We ran r²SCAN on monoclinic Sr4GdBiO8 (P2/m) and found that its electron effective mass for density of states calculations is 0.59 m_0, its effective density of states in the conduction band at 300 K is 1.1e+19 cm^-3, its spacing of the two lowest conduction bands in the spin channel of the CBM is 1.31 eV, its mh* is 3.5 m_0, its DOS effective mass m*_DOS (holes) is 8.9 m_0 and its effective density of states for holes at T = 300 K is 6.7e+20 cm^-3.
We ran r²SCAN on monoclinic Na4BiInO6 (C2) and found that its electron effective mass for density of states calculations is 0.40 m_0, its effective density of states in the conduction band at 300 K is 6.4e+18 cm^-3, its energy separation between the two lowest conduction bands is 3.75 eV, its mh* is 11 m_0, its DOS effective mass m*_DOS (holes) is 24 m_0 and its effective density of states for holes at T = 300 K is 3e+21 cm^-3.
We ran r²SCAN on triclinic Sr4Zr3TiO12 (P-1) and found that its electron effective mass for density of states calculations is 1.8 m_0, its effective density of states in the conduction band at 300 K is 5.9e+19 cm^-3, its energy separation between the two lowest conduction bands is 0.25 eV, its mh* is 3.4 m_0, its DOS effective mass m*_DOS (holes) is 6.7 m_0 and its effective density of states for holes at T = 300 K is 4.4e+20 cm^-3.
When orthorhombic copper(I) dichromate (Fdd2) is calculated with r2SCAN+U, the electron effective mass for density of states calculations is 4.8 m_0, the effective density of states in the conduction band at 300 K is 2.6e+20 cm^-3, the spacing of the two lowest conduction bands in the spin channel of the CBM is 0.04 eV, the opposite-spin CB edge relative to the overall CB minimum is 1.25 eV, the mh* is 2.1 m_0 and the DOS effective mass m*_DOS (holes) is 3.1 m_0.
We ran r2SCAN+rVV10 on Tl2HfBr6 (R-3) and found that its electron effective mass for density of states calculations is 4.8 m_0, its effective density of states in the conduction band at 300 K is 2.7e+20 cm^-3, its energy separation between the two lowest conduction bands is 0.00 eV, its mh* is 2.1 m_0, its DOS effective mass m*_DOS (holes) is 5.9 m_0 and its effective density of states for holes at T = 300 K is 3.6e+20 cm^-3.
We ran r2SCAN+rVV10 on Cs3PdBr5 (P4/mbm) and found that its electron effective mass for density of states calculations is 13 m_0, its effective density of states in the conduction band at 300 K is 1.2e+21 cm^-3, its energy separation between the two lowest conduction bands is 0.00 eV, its mh* is 4.6 m_0, its DOS effective mass m*_DOS (holes) is 11 m_0 and its effective density of states for holes at T = 300 K is 8.7e+20 cm^-3.
We ran r2SCAN+U on cubic Co4B6O13 (I-43m) and found that its electron effective mass for density of states calculations is 3.9 m_0, its effective density of states in the conduction band at 300 K is 1.9e+20 cm^-3, its spacing of the two lowest conduction bands in the spin channel of the CBM is 0.08 eV, its mh* is 13 m_0, its DOS effective mass m*_DOS (holes) is 17 m_0 and its effective density of states for holes at T = 300 K is 1.7e+21 cm^-3.
We ran r²SCAN on monoclinic Rb3DyTm2O6 (C2/m) and found that its electron effective mass for density of states calculations is 1.3 m_0, its effective density of states in the conduction band at 300 K is 3.7e+19 cm^-3, its energy separation between the two lowest conduction bands is 0.94 eV, its mh* is 2.3 m_0, its DOS effective mass m*_DOS (holes) is 6.8 m_0 and its effective density of states for holes at T = 300 K is 4.4e+20 cm^-3.
We ran r²SCAN on cubic Rb2TbNpO6 (Fm-3m) and found that its electron effective mass for density of states calculations is 49 m_0, its effective density of states in the conduction band at 300 K is 8.5e+21 cm^-3, its energy separation between the two lowest conduction bands is 0.78 eV, its mh* is 2.6 m_0, its DOS effective mass m*_DOS (holes) is 24 m_0 and its effective density of states for holes at T = 300 K is 2.9e+21 cm^-3.
We ran r²SCAN on monoclinic LiBaUN3 (P2_1/m) and found that its electron effective mass for density of states calculations is 7.6 m_0, its effective density of states in the conduction band at 300 K is 5.2e+20 cm^-3, its energy separation between the two lowest conduction bands is 0.07 eV, its mh* is 1.9 m_0, its DOS effective mass m*_DOS (holes) is 2.9 m_0 and its effective density of states for holes at T = 300 K is 1.2e+20 cm^-3.
We ran r²SCAN on tetragonal LaAg2BiO2S2 (P4mm) and found that its electron effective mass for density of states calculations is 0.30 m_0, its effective density of states in the conduction band at 300 K is 4.1e+18 cm^-3, its energy separation between the two lowest conduction bands is 1.77 eV, its mh* is 1.7 m_0, its DOS effective mass m*_DOS (holes) is 6.0 m_0 and its effective density of states for holes at T = 300 K is 3.7e+20 cm^-3.
We ran r2SCAN+rVV10 on tetragonal Tl2HgCl2F2 (I4/mmm) and found that its electron effective mass for density of states calculations is 0.56 m_0, its effective density of states in the conduction band at 300 K is 1.1e+19 cm^-3, its energy separation between the two lowest conduction bands is 3.31 eV, its mh* is 1.5 m_0, its DOS effective mass m*_DOS (holes) is 4.5 m_0 and its effective density of states for holes at T = 300 K is 2.4e+20 cm^-3.
We ran r²SCAN on AgInS2 (R-3m) and found that its electron effective mass for density of states calculations is 0.20 m_0, its effective density of states in the conduction band at 300 K is 2.3e+18 cm^-3, its energy separation between the two lowest conduction bands is 2.85 eV, its mh* is 0.69 m_0, its DOS effective mass m*_DOS (holes) is 3.7 m_0 and its effective density of states for holes at T = 300 K is 1.8e+20 cm^-3.
When triclinic C2H8ClN5O (P-1) is calculated with r2SCAN+rVV10, the electron effective mass for density of states calculations is 12 m_0, the effective density of states in the conduction band at 300 K is 1.1e+21 cm^-3, the energy separation between the two lowest conduction bands is 0.00 eV, the mh* is 5.5 m_0, the DOS effective mass m*_DOS (holes) is 10 m_0 and the effective density of states for holes at T = 300 K is 8e+20 cm^-3.
We ran r2SCAN+U on NaMnVCl6 (P-31c) and found that its electron effective mass for density of states calculations is 2.4 m_0, its effective density of states in the conduction band at 300 K is 9.6e+19 cm^-3, its spacing of the two lowest conduction bands in the spin channel of the CBM is 0.00 eV, its opposite-spin CB edge relative to the overall CB minimum is 1.32 eV, its mh* is 5.4 m_0 and its DOS effective mass m*_DOS (holes) is 4.1 m_0.
When tetragonal LiAg2AsSe4 (I-4) is calculated with r2SCAN+rVV10, the electron effective mass for density of states calculations is 0.37 m_0, the effective density of states in the conduction band at 300 K is 5.6e+18 cm^-3, the energy separation between the two lowest conduction bands is 1.41 eV, the mh* is 0.92 m_0, the DOS effective mass m*_DOS (holes) is 1.4 m_0 and the effective density of states for holes at T = 300 K is 4e+19 cm^-3.